(0001)-oriented wurtzite Al0.67Sc0.33N between shorted (110)-oriented molybdenum electrodes (8 cation planes thick, ordered alloy with zigzag chains of the rarer cation, bcc Mo strained to fit the film, abrupt single-domain model, with Pt in place of the metal of the electrode's first plane at its top interface, polarized away from the top interface) was studied in TASK on r2SCAN+rVV10 geometries (remark: not checked against measurements; an electrode reconstructed), where its out-of-plane electric field in the film (negative when opposite to the polarization) equals -4.0 MV/cm.
Within LDA on r2SCAN+rVV10 geometries, a short-circuited capacitor of monoclinic P21/c Hf0.5Zr0.5O2 (001) between N-terminated TiN(111) electrodes (8 cation planes thick, ordered alloy, clamped to the polar phase's lattice, twofold axis a along the polar phase's long axis, rock-salt TiN strained to fit the film, abrupt single-domain model) (remark: not checked against measurements; an electrode reconstructed) is found to have an out-of-plane electric field strength in the film of 0.6 MV/cm.
a polar o-phase (Pca21) Hf0.5Zr0.5O2 (111) layer between two grounded Pt (111) contacts (6 cation planes thick, ordered alloy, fcc Pt strained to fit the film, abrupt single-domain model, polarization counted from cubic fluorite, with Y in place of all the outermost cations and 1/2 O removed for each outermost cation at its top interface, polarized toward the top interface) was studied in r2SCAN+rVV10 (remark: not checked against measurements; an electrode reconstructed), where its out-of-plane electric field in the film (negative when opposite to the polarization) equals 2.3 MV/cm.
a shorted capacitor of polar (Pca21) Hf0.5Zr0.5O2 (001) between Mo(110) electrodes (8 cation planes thick, ordered alloy, bcc Mo strained to fit the film, abrupt single-domain model, polarization counted from cubic fluorite, with 1/2 O removed and 1/2 F added for each outermost cation at its top interface, polarized toward the top interface) was studied in RPBE on r2SCAN+rVV10 geometries (remark: not checked against measurements), where its out-of-plane electric field in the film (negative when opposite to the polarization) equals 0.3 MV/cm.
a shorted capacitor of polar (Pca21) Hf0.5Zr0.5O2 (001) between W(110) electrodes (8 cation planes thick, ordered alloy, bcc W strained to fit the film, abrupt single-domain model, polarization counted from cubic fluorite, with Ru in place of the metal of the electrode's first plane at its top interface, polarized toward the top interface) was studied in TASK on r2SCAN+rVV10 geometries (remark: not checked against measurements; an electrode reconstructed), where its out-of-plane electric field in the film (negative when opposite to the polarization) equals 5.2 MV/cm.